BaMn2Bi2 (I4/mmm), at 2 GPa; MACE-MPA-0 (machine-learned potential); wavenumber of the lowest-lying optical phonon at the Brillouin zone centre (negative if imaginary): 48.33 cm^-1
GaAl4N5 (gallium aluminum nitride) (I-4, No. 82); DFT (LDA); hole effective mass (harmonic mean over directions): 0.630 m0
Ga4AlPN3Sb (Cm); DFT (r2SCAN); ρ_calc: 5.390 g/cc; mean NN distance: 2.065 angstrom; unit cell dimension a: 18.38 angstrom; unit-cell edge length b: 3.463 angstrom; lattice constant c: 5.031 angstrom; conventional-cell β: 105.6 °
KCuH2 (potassium copper hydride) (C2/m, No. 12), +3% uniaxial strain along [001], other dimensions held; DFT (PBEsol); calculated band gap E_g: 1.16 eV
Rb2HfBr4I2 (C2/m, No. 12); hybrid DFT (HSE06) (remark: doubtful); hole effective mass (harmonic mean over directions): 2.115 m0
Sn2As2Te5 (P-3m1); DFT (LDA) (remark: doubtful: it includes the strain energy of another functional's geometry); formation enthalpy: -0.11 eV per atom
Mg3CdO4 (P4/mmm); DFT (r2SCAN); wavenumber of the lowest-lying optical phonon at the Brillouin zone centre (negative if imaginary): 117.7 cm^-1
Ag2SnF6 (silver tin fluoride) (P-31m, No. 162); r2SCAN+D3(BJ)-ATM; ε(0): 6.5
Ba2RuGaO6 (Fm-3m); v2-sregTM (remark: not the ground state); calculated band gap E_g: 0.44 eV
TaIn2 intermetallic (P4/mmm, No. 123); DFT (PBEsol); volume: 21.0 Å^3/atom
Mg6La4LiAg intermetallic (Fmm2, No. 42); DFT (PBEsol); wavenumber of the lowest-lying optical phonon at the Brillouin zone centre (negative if imaginary): 41.37 cm^-1
InWN3 (P21/m); DFT (PBEsol); incompressibility: 93 GPa